- In<sub>2</sub>S (space group R-3m): r²SCAN density of states N(E) averaged over approximately E<sub>F</sub> ± 0.4 eV 0.311 states/eV per atom